Calculated properties

According to PET-OMat-S (machine-learned potential), Mg2AsN3 [Cmc21] has a formation enthalpy of -0.5 eV per atom.
At the DFT (PBEsol) level, K₂WOCl₅ [I4mm, #107] (on the lattice of Rb2WOCl5) shows a calculated band-gap energy of 0.0 eV.